First-principles data

## wurtzite AlN with In on 8.33% of the cation sites and Gd on 8.33% of the cation sites, stress-free, one quasi-random Al40In4Gd4N48 cell
DFT-PBEsol results
c-axis longitudinal acoustic velocity with piezoelectric stiffening: 8.73 km s⁻¹